DFT results

formula	system	method	result
exchange reaction SnHCl₃(g) + SiH₄(g) → SnH₂Cl₂(g) + SiH₃Cl(g)	-	ωB97X-D3(BJ)	reacting Sn-Cl bond length in reactant 1 2.29 Å; Mayer bond index for the Sn-Cl bond that reacts in the first reactant 1.01; Hirshfeld partial charge on the Sn atom of the first reactant 0.55 e; second reactant's reacting Si–H bond length 1.48 Å; MBO of the reacting Si–H bond in reactant 2 0.96; Hirshfeld atomic charge q(Si) in the second reactant 0.29 e
pre-reaction complex of the gas-phase ligand exchange SnHCl + AlH₃ → SnH₂ + AlH₂Cl	in the singlet electronic state	ωB97X-D3(BJ)	distance between the Sn and Cl atoms whose bond is broken in the reaction 2.36 Å; Sn-Cl Mayer bond order (bond broken by the reaction) 0.96; distance between the Al and H atoms whose bond is broken in the reaction 1.74 Å; Al-H Mayer bond order (bond broken by the reaction) 0.50; Sn–H separation for the bond created by the reaction 1.98 Å; Sn-H Mayer bond order (bond formed by the reaction) 0.44